HSE12s gives Zr$_{2}$Ti$_{2}$AsSb (I4mm) a density of states within about 0.2 eV of the Fermi level of 0.445 states/eV per atom.